r²SCAN molecular dynamics predicts that the recoil ejection of Br from the surface of clean Ge(100)-p(2×2) buckled-dimer surface after addition of 1.6 HBr per nm² (outward normal impulse on an outermost bromine atom bound to 1 surface germanium atom, 1.28 nm² simulation cell at 0 K) (remark: not checked against measurements) has an estimated outward translational energy of the desorbed Br atom after a recoil of 3.871 eV of 0.10 eV and an estimated outward translational energy of the desorbed Br atom after a recoil of 4.907 eV of 1.31 eV.